the water-solvated [VF(OH)2(H2O)3] complex (octahedral, triplet) was studied in B3LYP-D4/C-PCM with no outer waters, where its bond length from V to F equals 1.923 Å, its shortest bond length from V to hydroxide equals 1.882 Å, its longest bond length from V to hydroxide equals 1.908 Å, its shortest bond length from V to water equals 2.137 Å and its longest bond length from V to water equals 2.244 Å.